Computed values

formula	case	functional	remark	H–C distance of the forming or breaking bond in the activated complex [Å]	Hf–O distance of the forming or breaking bond in the activated complex [Å]	O–H distance of the forming or breaking bond in the activated complex [Å]	Hf–C distance of the forming or breaking bond in the activated complex [Å]
amorphous HfO$_2$ with 6.7 OH/nm²	reaction O-H* + Hf(MeCp)2Me2 → O-Hf(MeCp)2Me* + CH4 (Hf(MeCp)2Me2 = dimethylbis(methylcyclopentadienyl)hafnium) at a full inhibitor layer of acetylacetone (enol) (bound by Hacac + OH* → C5H7O2* + H2O; 3.3 per nm²), less one molecule per cell,, 1.19 nm² cell	r2SCAN+rVV10	a surface atom is drawn up, over an unknown barrier; an unconfirmed saddle; one patch of a glass that a learned potential made	1.42	2.28	1.16	2.53